First-principles data

| compound | symmetry | functional | result |
|---|---|---|---|
| Cs3AgO | P63/mmc | r²SCAN | static ε_r 10 |
| CdAlSbS | R3m | HSE06 | computed E_g 1.1 eV |
| B4Ir4NbZn | P1 | r²SCAN | crystal density 14.04 g/cm³; cohesive energy 6.42 eV/atom; DOS(E_F) 0.265 per eV per atom |
| Ga2K2O7Sb2 | P-3m1 | HSE06 | computed smallest direct gap 4.66 eV |